According to PBE+D3(BJ), SnCdO2 (space group P4mm) (at 6 GPa) has a lattice parameter a of 3.922 Å, a c-axis lattice parameter of 3.855 Å, a density of 7.370 g/cc, an average distance from each atom to its closest neighbor of 2.199 Å, a minimum first-shell coordination distance d_min of O of 2.183 Å and a maximum first-shell bond length around oxygen of 2.245 Å.